DFT results

crystal & space group & system & functional & remark & theoretical gap between the highest occupied and lowest unoccupied levels [eV] \\
\hline
Mo$_{3}$VSe$_{4}$Te$_{4}$ & P3m1 & S$_\text{Te}$ defect (site 4 of 4), 25% S & rSCAN & - & 0.000 \\
Au$_{3}$SnP$_{7}$ (gold tin phosphide) & P2$_{1}$/m & - & BLYP+D3 & - & 0.020 \\
Ge8SnSe7 & P1 & close pair & HSE06 & - & 0.000 \\
MgCd$_{4}$Zn$_{3}$O$_{8}$ (magnesium cadmium zinc oxide) & P3m1 & neutral V$_\text{Zn}$ defect (site 2 of 3), 48-atom cell & PBEsol & - & 0.000 \\
MgCdHg$_{2}$Se$_{4}$ (magnesium cadmium mercury selenide) & I$\bar{4}$2m & - & PBEsol & - & 0.185 \\
NiB$_{2}$O$_{4}$ & C2/c & Br$_\text{O}$ defect (site 1 of 2), 12.5% Br & PBEsol & not the ground state & 0.425 \\
BeZn$_{4}$S$_{3}$Te$_{2}$ & R3m & Ag$_\text{Zn}$ defect (site 3 of 4), 25% Ag & PBEsol & - & 0.000 \\
ordered Si$_{0.5}$Sn$_{0.5}$ & Imm2 & neutral V$_\text{Si}$ defect (site 4 of 5), 30-atom cell & HSE06 & - & 0.000 \\